Simulation summary

Ca1 Mn1 N2 (P63/mmc, no. 194), treated as non-magnetic | GGA-PBE | DOS near E_F (about ±0.4 eV) 0.991 states/eV per atom
In6 Ir1 O8 Si2 (Fm-3m, no. 225), under biaxial strain of -3.6% in the (001) plane, other dimensions fixed | GGA-PBE (remark: doubtful) | DOS near E_F (about ±0.4 eV) 0.142 states/eV per atom
Al13 Os4 (C2/m, no. 12) | GGA-PBEsol | DOS near E_F (about ±0.4 eV) 0.249 states/eV per atom
elemental tin (P4/nmm, no. 129) | PBE+D3(BJ) | DOS near E_F (about ±0.4 eV) 0.555 states/eV per atom
Pb2SnSe3 (Pmmm) | GGA-PBE | DOS near E_F (about ±0.4 eV) 0.382 states/eV per atom
ordered VW0.5Mo0.5Se4 (P-6m2, no. 187) | LDA+U | DOS near E_F (about ±0.4 eV) 0.163 states/eV per atom | spin polarisation of the electronic states near the Fermi level 36.24 % | maximum local spin moment 1.292 Bohr magnetons
Co5Ag6Cu (P3m1) | GGA-PBEsol | DOS near E_F (about ±0.4 eV) 0.775 states/eV per atom | spin polarisation of the electronic states near the Fermi level -61.45 % | maximum local spin moment 1.911 Bohr magnetons
cobalt diarsenide (Pa-3, no. 205) | GGA-PBEsol | DOS near E_F (about ±0.4 eV) 0.816 states/eV per atom | relative total energy (P21/c phase taken as zero) 193.8 meV atom⁻¹
HfTiMo2Si8 (Pm), +1.6% biaxial strain in the (100) plane, other dimensions held | GGA-PBEsol | DOS near E_F (about ±0.4 eV) 0.429 states/eV per atom | strain-induced change in total energy 7.955 meV atom⁻¹ | mean in-plane stress σ_∥ (positive = tensile) 5.284 GPa
Mo1 N3 Nb1 Zr1 (P21/m, no. 11), +2% uniaxial strain parallel to [001] | RPBE | DOS near E_F (about ±0.4 eV) 0.224 states/eV per atom
KOs2S6 (Fd-3m) | GGA-PBE | DOS near E_F (about ±0.4 eV) 0.924 states/eV per atom
manganese(II) telluride (Cmcm, no. 63) | GGA-PBEsol | DOS near E_F (about ±0.4 eV) 0.646 states/eV per atom | maximum local spin moment 3.644 Bohr magnetons; vs lab value: MnTe (NiAs type, P63/mmc): ordered moment 5 μB (for Mn)
Si8 Ti3 V1 (Amm2, no. 38), -0.8% equibiaxial strain in (001) | DFT-LDA | DOS near E_F (about ±0.4 eV) 0.362 states/eV per atom | strain-induced change in total energy 2.147 meV atom⁻¹ | mean in-plane stress σ_∥ (positive = tensile) -3.243 GPa
Rh3 Te8 (R-3, no. 148) | GGA-PBE | DOS near E_F (about ±0.4 eV) 0.340 states/eV per atom
Sc4Ga3PN8 (Pm) | GGA-PBE | DOS near E_F (about ±0.4 eV) 0.169 states/eV per atom
Co2 Mo2 Si3 Ti1 (Cmcm, no. 63), at a pressure of 6 GPa | GGA-PBE | DOS near E_F (about ±0.4 eV) 0.501 states/eV per atom